Computed values

- Cu2PdZr2 [P4/mbm, #127]: DFT-r2SCAN electric field gradient (EFG) V_zz at zirconium nuclei -5.24 ×10²¹ V/m², η_Q(Zr) 0.19, absolute value of the nuclear quadrupole coupling constant of zirconium 22.3 MHz, highest Zr NQR frequency 6.65 MHz, electric field gradient (EFG) V_zz at palladium nuclei 9.48 ×10²¹ V/m², η_Q(Pd) 0.00